DFT results

## amorphous indium zinc oxide with an atomic In:Zn ratio of 2:1, Zn atom (bonded to 4 O; 3.53 Å from the defect) at an O vacancy holding one H (charge -1; as H on metal; the missing O was bonded to 3 In and 1 Zn; nearest metals In at 1.9 Å, In at 2.1 Å, In at 2.6 Å, Zn at 2.7 Å and In at 2.9 Å)
r2SCAN results
remark: not checked against measurements; a learned potential made the glass; it may ionize in a larger cell; metals trap two of the electrons, and in HSE06 such forms are almost never as stable as charge +1; without the cell's charged background, about 0.2 eV higher per unit of positive charge; with the core hole its sign may differ
initial-state zinc 1s core-electron binding energy minus its mean value in the film without defects: 0.23 eV
initial-state contribution to the Zn 1s binding energy shift, referenced to the same atom with no defect present: -0.28 eV